- epsilon-FeSi-type NiSi, (001) facet, 4.5 Å film: GGA-PBE surface energy 0.94 J m⁻²
- TaB [Cmcm], (001) surface, 4.7 Å film: GGA-PBE WF 3.87 eV [lab value: TaB (Cmcm): work function 2.89 eV]